Simulation summary

According to revPBE, NbIrSi (space group Pnma) (remark: doubtful: it includes the strain energy of another functional's geometry) has an enthalpy of formation of -0.84 eV per atom.
At the r2SCAN meta-GGA level, Ge3C (space group P-6m2) (remark: doubtful: it includes the strain energy of another functional's geometry) shows an enthalpy of formation of 0.61 eV per atom.
At the PET-MAD-S 1.6 (machine-learned potential) level, ordered Mo0.5W0.5N (space group P-6m2) shows an enthalpy of formation of -0.33 eV per atom.
At the rev-vdW-DF2 level, ordered PdGe0.5Si0.5 (space group Pmn2_1) (remark: doubtful: it includes the strain energy of another functional's geometry) shows an enthalpy of formation of -0.50 eV per atom.